{"compound": "sinoite (disilicon dinitride oxide)", "system": "Cr on the Si site, total magnetization (μB): 1 for q = +1, 2 for q = 0", "method": "DD-r2SCAN", "transition level above valence band (+1/0) [eV]": 1.09, "transition level below conduction band (+1/0) [eV]": 6.96}
{"compound": "Ta2AlC", "space_group": "P63/mmc", "system": "Sc migration by the vacancy mechanism, starting from Sc on Al's site and a vacancy of Al, whose lowest pair has Sc moved to Ta's site", "method": "RPBE on r2SCAN geometries", "remark": "the same calculation in r2SCAN missed its lab check; diffusion in real samples may be far faster", "activation energy of diffusion with equilibrium vacancies (against bulk Al) [eV]": 3.70}